With HSEsol+SOC, we obtain for the PdAuIn(112̄0) surface (R3̄m) (d_slab = 4.4 Å) a work function Φ of 4.48 eV.

Calculations on the (001) surface of Cr2AgS4 (C2/m) (15.8 Å film) with GGA-PBEsol yield a work function Φ of 5.12 eV.

With BLYP, we obtain for a slab cut parallel to the (101̄1) plane of Fe₃SnGe (~8 Å thick, indexed on the ordered crystal's axes, outermost Fe replaced by Co) a work function Φ of 4.08 eV.

Calculations on the Mg₃YSc₃(0001) surface (P6₃/m) (d_slab = 13.1 Å) with HSE yield a work function Φ of 3.77 eV.